crystal	symmetry	measured	functional	remark	result
ordered AlP0.125As0.875	Cm	-	PBE	-	crystallographic density D_x 3.452 g/cm^3; mean NN distance 2.457 Å; unit cell dimension a 13.37 Å; unit cell dimension b 4.034 Å; cell parameter along the c axis 13.97 Å; conventional unit-cell parameter β 100.0 deg
GaAs	I-4m2	GaAs (F-43m): density = 5.3165 g/cm³ (300 K)	PBEsol	-	crystallographic density D_x 5.287 g/cm^3; mean NN distance 2.453 Å; mean interatomic distance between arsenic and its 4 nearest neighbouring atoms 2.453 Å
HgZn2O3	Cm	-	PBEsol	-	crystallographic density D_x 7.813 g/cm^3; mean NN distance 1.998 Å; unit cell dimension a 17.40 Å; unit cell dimension b 3.289 Å; cell parameter along the c axis 5.915 Å; conventional unit-cell parameter β 107.7 deg
Lu4SO5	C2	-	r²SCAN	-	crystallographic density D_x 8.892 g/cm^3; mean NN distance 2.200 Å; unit cell dimension a 9.992 Å; unit cell dimension b 5.863 Å; cell parameter along the c axis 6.512 Å; conventional unit-cell parameter β 127.4 deg
Au3NbS3Se	R3m	-	PBE	-	crystallographic density D_x 6.596 g/cm^3; mean NN distance 2.437 Å; unit cell dimension a 8.571 Å; cell parameter along the c axis 10.20 Å; mean interatomic distance between selenium and its 4 nearest neighbouring atoms 2.603 Å; mean interatomic distance between sulfur and its 4 nearest neighbouring atoms 2.479 Å
TiW3Cu4	I4mm	-	PBE	-	crystallographic density D_x 12.33 g/cm^3; mean NN distance 2.604 Å; unit cell dimension a 4.543 Å; cell parameter along the c axis 11.14 Å; mean interatomic distance between titanium and its 14 nearest neighbouring atoms 2.855 Å; mean interatomic distance between tungsten and its 14 nearest neighbouring atoms 2.852 Å
AgPt3Au2	C2	-	r²SCAN	-	crystallographic density D_x 18.50 g/cm^3; mean NN distance 2.792 Å; unit cell dimension a 4.930 Å; unit cell dimension b 8.567 Å; cell parameter along the c axis 4.861 Å; conventional unit-cell parameter β 108.1 deg
Al2AsB2N2P	Pmm2	-	PBE+D3(BJ)	-	crystallographic density D_x 3.002 g/cm^3; mean NN distance 1.836 Å; mean interatomic distance between arsenic and its 3 nearest neighbouring atoms 1.886 Å; mean interatomic distance between phosphorus and its 3 nearest neighbouring atoms 1.812 Å
IrO3Ti	R3c	-	PBE	-	crystallographic density D_x 8.733 g/cm^3; mean NN distance 1.995 Å; unit cell dimension a 5.003 Å; cell parameter along the c axis 15.16 Å; mean interatomic distance between iridium and its 6 nearest neighbouring atoms 2.113 Å
C3GeSiSn3	R3m	-	PBE	-	crystallographic density D_x 5.852 g/cm^3; mean NN distance 2.111 Å; unit cell dimension a 7.267 Å; cell parameter along the c axis 9.175 Å; mean interatomic distance between germanium and its 4 nearest neighbouring atoms 2.441 Å; mean interatomic distance between carbon and its 4 nearest neighbouring atoms 2.199 Å
indium metal	I4/mmm	density = 7.31 g/cm³ (distorted ccp)	PBE	-	crystallographic density D_x 6.949 g/cm^3; mean NN distance 3.359 Å
Co2Pd2Ag5Sn3	P3m1	-	PBEsol	-	crystallographic density D_x 10.31 g/cm^3; mean NN distance 2.621 Å; unit cell dimension a 4.523 Å; cell parameter along the c axis 11.14 Å; mean interatomic distance between cobalt and its 8 nearest neighbouring atoms 2.708 Å; mean interatomic distance between palladium and its 8 nearest neighbouring atoms 2.765 Å
Al2Ga2LuO12Sc3	R3	-	PBE	-	crystallographic density D_x 5.405 g/cm^3; mean NN distance 1.960 Å; unit cell dimension a 5.201 Å; cell parameter along the c axis 27.35 Å; mean interatomic distance between scandium and its 6 nearest neighbouring atoms 2.137 Å
titanium orthosilicate	F-43m	-	r²SCAN	doubtful: the cell's symmetry or starting geometry may have kept it from a lower structure	crystallographic density D_x 1.893 g/cm^3; unit cell dimension a 7.890 Å
calcite-type nickelous carbonate	-	density = 4.3886 g/cm³ (X-ray density), a = 4.612, c = 14.735 Å (calcite type)	PBEsol	not the ground state	crystallographic density D_x 4.508 g/cm^3; mean NN distance 1.444 Å; unit cell dimension a 4.577 Å; cell parameter along the c axis 14.46 Å; mean interatomic distance between nickel and its 6 nearest neighbouring atoms 2.047 Å
AlGa4N8Sc2Y	I-4m2	-	PBEsol	-	crystallographic density D_x 4.858 g/cm^3; mean NN distance 1.973 Å; unit cell dimension a 6.644 Å; cell parameter along the c axis 9.243 Å; mean interatomic distance between aluminum and its 4 nearest neighbouring atoms 1.954 Å; mean interatomic distance between yttrium and its 4 nearest neighbouring atoms 2.161 Å